Task: estimate the PBE+D3(BJ) result for InGaS2 (P-3m1) (+1.5% biaxial strain in the (0001) plane).
Answer: mean atomic volume 24.3 A^3/atom

Task: estimate the PBE result for cubic NbNiSi (F4̄3m) (remark: without LO-TO splitting).
Answer: highest Γ-point phonon frequency 294 cm-1

Q: What does PBE give for hexagonal ordered Sc₅Ge₁.₅Si₁.₅ (P6̄2m)?
A: The DOS near E_F (about ±0.4 eV) is 0.682 states/eV per atom.

Task: estimate the PBE result for rhombohedral ordered Na₀.₅Li₀.₅SbF₆ (R3̄m) (+1.6% biaxial strain in the (10-10) plane).
Answer: lattice constant a 5.704 angstrom, c 29.43 angstrom, volumetric mass density 2.965 g/cc, average nearest-neighbor distance 1.951 angstrom, d_max from Na to its first coordination shell 2.323 angstrom and out-of-plane strain normal to (101̄0) -1.665 %